Calculated properties

| Formula | Symmetry | System | experimental value | Functional | Remark | Result |
|---|---|---|---|---|---|---|
| cubic CoPt3 | Pm-3m | (110) plane strained biaxially by +1% | unstrained CoPt3 (L1_2 ordered, Pm-3m): ordered moment 1.64 μB (for Co, bulk, chemically ordered, polarized neutron scattering) | PBEsol+SOC | - | density of states within about 0.2 eV of the Fermi level 1.410 states/eV per atom; largest spin moment on one atom 1.869 μB; largest orbital moment on one atom, in size 0.061 μB |
| Pb2C | Fm-3m | - | - | vdW-DF-cx | - | density of states within about 0.2 eV of the Fermi level 0.136 states/eV per atom |
| rhombohedral In4SSe3Te2 | R3m | at the lattice parameters of Sb4SSe3Te2 | - | rev-vdW-DF2 | - | density of states within about 0.2 eV of the Fermi level 0.258 states/eV per atom |
| cubic InTe | Fm-3m | - | - | DFT-PBEsol | - | density of states within about 0.2 eV of the Fermi level 0.451 states/eV per atom; mean Fermi velocity 10.31 10⁵ m/s |
| rhombohedral Zn4Se3 | R-3m | - | - | r2SCAN+D3(BJ) | - | density of states within about 0.2 eV of the Fermi level 0.358 states/eV per atom |
| tetragonal MoPt4 | I4/m | - | - | TPSS | - | density of states within about 0.2 eV of the Fermi level 0.915 states/eV per atom |
| rhombohedral Fe3Sn2 | R-3m | ε_biax = +3% in the (0001) plane, all other strains zero | unstrained Fe3Sn2 (rhombohedral, R-3m): ordered moment 2.02 μB (for Fe, 4.2 K) | mBEEF | - | density of states within about 0.2 eV of the Fermi level 0.435 states/eV per atom; spin polarisation near the Fermi level -6.36 %; largest spin moment on one atom 2.485 μB |
| rhombohedral CoAl | R-3m | - | - | DFT (LDA) | - | density of states within about 0.2 eV of the Fermi level 0.914 states/eV per atom; mean Fermi velocity 3.374 10⁵ m/s; spin polarisation near the Fermi level -29.14 %; largest spin moment on one atom 0.635 μB; energy relative to the P213 structure 205.1 meV/atom |
| trigonal ZrI2 | P-3m1 | - | - | HSE06+D3(BJ) | - | density of states within about 0.2 eV of the Fermi level 0.382 states/eV per atom; mean Fermi velocity 5.319 10⁵ m/s |
| hexagonal TaCrPt6 | P-6m2 | - | - | DFT-PBEsol | doubtful: two programs disagree under PBEsol | density of states within about 0.2 eV of the Fermi level 0.828 states/eV per atom |
| monoclinic Sr2ZrIrO6 | C2/m | at 2 GPa | - | DFT-PBEsol | - | density of states within about 0.2 eV of the Fermi level 0.497 states/eV per atom; spin polarisation near the Fermi level -23.26 %; largest spin moment on one atom 0.317 μB |
| orthorhombic Zr4P3O | Cmmm | under +1.2% shear between [001] and [010] | - | DFT (LDA) | - | density of states within about 0.2 eV of the Fermi level 0.499 states/eV per atom; energy relative to the unstrained cell 0.370 meV/atom; shear stress 0.636 GPa |
| tetragonal YMnCuP2 | I-4m2 | - | - | DFT (LDA) | not the ground state | density of states within about 0.2 eV of the Fermi level 0.612 states/eV per atom; spin polarisation near the Fermi level -28.95 %; largest spin moment on one atom 1.393 μB |
| tetragonal Sc4PdAg3 | P4/mmm | - | - | MS-B86bl | - | density of states within about 0.2 eV of the Fermi level 0.713 states/eV per atom |
| orthorhombic Mo2IrAg2Pt3 | Pmm2 | uniaxial strain ∥ [001]: -2% | - | hybrid DFT (HSE06) | - | density of states within about 0.2 eV of the Fermi level 0.673 states/eV per atom; energy relative to the unstrained cell 4.933 meV/atom; uniaxial stress, positive in tension -5.130 GPa |
| orthorhombic Cu2Se | Cmcm | - | - | DFT-PBEsol | - | density of states within about 0.2 eV of the Fermi level 0.072 states/eV per atom; shear modulus (Hill average) 21.78 GPa; Young's modulus (Hill average) 57.41 GPa; Poisson's ratio (Hill average) 0.318; longitudinal speed of sound in a polycrystal 3.489 km/s; transverse speed of sound in a polycrystal 1.803 km/s |